gallium nitride (GaN), Be_i–Mn_Ga center, charge +2, spin 2, about Cs symmetry, nucleus: Mn with 4 N at 1.93 to 2.21 Å, part of the defect and with the most spin by HSE06 hybrid DFT (remark: not checked against measurements) => quadrupole coupling eQVzz/h of ⁵⁵Mn 77.6 MHz, field-gradient asymmetry η 0.23